* VWSe2S2 [P-6m2]: r²SCAN+U+rVV10 and HSE06 maximum TSM electromechanical coupling k² 0.3 %, largest effective transverse piezoelectric coefficient of a clamped film 0.21 C/m², energy harvesting figure of merit in the optimum orientation 0.3 GPa
* Bi3AsS3 [P21/m]: r²SCAN + spin-orbit coupling (remark: The undoped crystal's own electrons and holes change the coefficient by 10 μV/K or more up to 10¹⁹ per cm³ at 300 K, up to 10²⁰ at 600 K and up to 10²⁰ at 900 K, and the second set's often at heavier doping and lower temperature too. Those values hang on the gap, and on giving electrons and holes the same relaxation time. r2SCAN usually makes a gap too narrow. HSE06 gives these bands a gap of 0.05 eV) undoped electrical conductivity normalised by relaxation time τ (third principal axis, 300 K) 0.14 ×10¹⁸ per Ω m s, undoped electrical conductivity normalised by relaxation time τ (third principal axis, 600 K) 0.66 ×10¹⁸ per Ω m s, undoped electrical conductivity normalised by relaxation time τ (third principal axis, 900 K) 1.5 ×10¹⁸ per Ω m s
* KPt2S3 [R-3m]: r²SCAN + spin-orbit coupling (remark: The undoped crystal's own electrons and holes change the coefficient by 10 μV/K or more up to 10¹⁸ per cm³ at 900 K, and the second set's often at heavier doping and lower temperature too. Those values hang on the gap, and on giving electrons and holes the same relaxation time. r2SCAN usually makes a gap too narrow. HSE06 gives these bands a gap of 2.03 eV) equilibrium electron-hole pair density of the undoped crystal at 900 K 1.3e+17 cm⁻³
* LaPO4 [P6222]: r2SCAN phonon frequency ω of the mode with the highest Raman intensity 978 cm^-1, area fraction of the most intense Raman line in per cent 23, scattering efficiency of the strongest Raman-active phonon 41 ×10⁻⁹ per cm per sr, differential Raman cross section per unit volume summed over all lines 180 ×10⁻⁹ per cm per sr, average electronic contribution to the dielectric constant 2.79